DFT results

At the SevenNet-l3i5 (machine-learned potential) level, SnB2VO6 (R-3) (-2.4% uniaxial strain along [0001]) shows an energy relative to the unstrained cell of 1.421 meV/atom and a uniaxial stress, positive in tension of -1.710 GPa.
According to rVV10, monoclinic C3H6CrN2O6 (P21/m) (biaxially strained by -2.25% in the (001) plane, cell otherwise fixed) has an energy relative to the unstrained cell of 1.611 meV/atom and a mean in-plane stress, positive in tension of -1.180 GPa.
At the PET-MAD-S 1.6 (machine-learned potential) level, monoclinic SnTi2ZrS8 (C2/m) (applied [010]–[001] shear of +4.5%) shows an energy relative to the unstrained cell of 2.694 meV/atom and a shear stress of 0.905 GPa.
At the CHGNet 0.3.0 (machine-learned potential) level, hexagonal Ga2InAu2 (P63/mmc) (+1% [0001] uniaxial strain) shows an energy relative to the unstrained cell of 0.116 meV/atom and a uniaxial stress, positive in tension of 0.124 GPa.
According to rVV10, cubic Ne (Im-3m) (+1% (001) biaxial strain) has an energy relative to the unstrained cell of -0.016 meV/atom and a mean in-plane stress, positive in tension of -0.007 GPa.
According to MACE-MPA-0 (machine-learned potential), tetragonal Ga2Mn5Ge (I-4m2) (+2% (001) biaxial strain) (remark: not the ground state) has an energy relative to the unstrained cell of 3.241 meV/atom and a mean in-plane stress, positive in tension of 1.889 GPa.
At the r2SCAN+D3(BJ) level, rhombohedral Bi8Te3 (R-3m) (uniaxial ε_[0001] = -3%, ε⊥ = 0) shows an energy relative to the unstrained cell of 4.239 meV/atom and a uniaxial stress, positive in tension of -1.354 GPa.
At the PET-MAD-S 1.6 (machine-learned potential) level, rhombohedral Be2SrNa2F8 (R-3m) (applied [11-20]–[1-100] shear of +1.2%) shows an energy relative to the unstrained cell of -5.117 meV/atom and a shear stress of 0.211 GPa.
According to DFT (PBEsol), trigonal SnTlSbBr6 (P312) (biaxially strained by -3.6% in the (0001) plane, cell otherwise fixed) has an energy relative to the unstrained cell of 14.30 meV/atom and a mean in-plane stress, positive in tension of -1.828 GPa.
At the rev-vdW-DF2 level, rhombohedral Sb2Se2Te (R3m) (applied [11-20]–[1-100] shear of +1.5%) shows an energy relative to the unstrained cell of 0.625 meV/atom and a shear stress of 0.463 GPa.
At the MACE-MPA-0 (machine-learned potential) level, tetragonal Mo2N (applied [110]–[001] shear of +1.2%) shows an energy relative to the unstrained cell of 0.273 meV/atom and a shear stress of 0.602 GPa.
At the SevenNet-l3i5+D3(BJ) (machine-learned potential) level, 3R-InCuO2 (-0.5% [1-100] uniaxial strain) shows an energy relative to the unstrained cell of 0.123 meV/atom and a uniaxial stress, positive in tension of -0.565 GPa.
At the MACE-MPA-0 (machine-learned potential) level, G-phase Al12Mn (+1.5% [111] uniaxial strain) shows an energy relative to the unstrained cell of 1.291 meV/atom and a uniaxial stress, positive in tension of 1.747 GPa.
At the PET-OMat-S+D3(BJ) (machine-learned potential) level, monoclinic PbGe3O8 (C2/m) (uniaxial ε_[010] = +1.6%, ε⊥ = 0) shows an energy relative to the unstrained cell of 3.303 meV/atom and a uniaxial stress, positive in tension of 6.105 GPa.
According to MEAM (force field), hexagonal Ni7Pt (P-6m2) (+0.5% [11-20] uniaxial strain) has an energy relative to the unstrained cell of 0.189 meV/atom and a uniaxial stress, positive in tension of 1.036 GPa.
At the MACE-MPA-0 (machine-learned potential) level, tetragonal ordered Mn2FeGe0.5Si0.5 (P-4m2) (-3.6% (001) biaxial strain) shows an energy relative to the unstrained cell of 13.91 meV/atom and a mean in-plane stress, positive in tension of -4.356 GPa.